rev-vdW-DF2 predicts that Sn(NMe2)4 adsorbed on bare NiSi(010), in the setting Pnma, whose b is the shortest axis (coverage 0.44 per nm², reacted: split into SnC6H18N3 (on Ni and Si) and C2H6N (on Si), 1 Sn-N bond opened) (remark: not checked against measurements; the thin slab distorts; the surface is metastable, as it has a lower form; other products may be lower) has an adsorption energy of the reacted state relative to the gas-phase molecule (negative if exothermic) of -5.20 eV. HSE06 on r2SCAN geometries predicts that SnO2:Ta (P42/mnm, 6.25% of the Sn sublattice, [Ta] = 1.7×10²¹ cm⁻³) (regularly spaced neutral dopants, constrained to the pristine r2SCAN cell, no SO coupling) (remark: this method missed its lab check) has a BM shift (undoped host, RBA, same electron density n) of 1.856 eV, an electron effective mass from the plasma frequency (undoped host, rigid bands, same n) of 0.430 m0 and an unscreened plasma energy of the undoped host in the rigid-band approximation at the same electron concentration of 2.35 eV. r2SCAN+rVV10 gives the reaction In* + F* + CH3OH(g) → In(OCH3)* + HF(g) at a top In atom (originally bonded to 6 F) on (01-12) facet of InF3 (cell area 1.17 nm²) (remark: not checked against measurements) a reaction energy of the ligand's uptake of 0.14 eV. harmonic transition-state theory on RPBE//rev-vdW-DF2 predicts that the reaction CO* → C* + O* on Al/Ni-terminated NiAl(110) precovered with 8.5 CO per nm² (A = 0.94 nm²) (remark: the barrier may be too high, as the path starts above the reactants' lowest state; the saddle has no imaginary mode on a rigid slab; the surface itself rearranges; the saddle is mainly another motion than the bond's breaking) has a log10 of the probability of reaction per impinging gas molecule at 300 °C, provided the layer does not block it of -24.9.